[r2SCAN+rVV10] triclinic C₁₃H₈ClNO₃ (P1̄): electron density of states mass = 10 m_e, effective density of conduction states at 300 K = 8e+20 per cm³, distance to the next conduction band = 0.01 eV, hole mass = 11 m_e, hole density of states mass = 12 m_e, effective density of valence states at 300 K = 9.9e+20 per cm³
[r2SCAN+rVV10] monoclinic Rb₂HgZn₂Se₄ (C2/m): electrons per atom (filled shells, Se 4p) = 5.2, band centre from the valence band top (filled shells, Se 4p) = -2.45 eV
[r2SCAN] Ca2NiRh4B4 (Fmmm): interband ε2 (3 eV) = 11, interband ε2 (5 eV) = 7.7
[r2SCAN+rVV10] C18H4F4N4S4 (P-1): energy of formation = -0.11 eV per atom
[r2SCAN+rVV10] orthorhombic silicon diphosphide (Pbam): hole mass (along a) = 0.71 m_e, hole mass (along b) = 1.1 m_e, hole mass (along c) = 1.3 m_e
[r2SCAN] cubic Ba₄SrPa₃O₁₂ (Im3̄m): mean interband ε2 from 800 to 2500 nm = 0.10
[r2SCAN] triclinic Ba₃Al₂(PO₄)₄ (P1̄): hole mass (at 15° from [111]) = 14 m_e, hole mass (at 20° from [1−1−1]) = 29 m_e
[r2SCAN] orthorhombic MgPd₆Au₅ (Immm): mean Bader basin volume (Mg) = 5.5 Å³, mean Bader basin volume (Pd) = 16.3 Å³, mean Bader basin volume (Au) = 18.0 Å³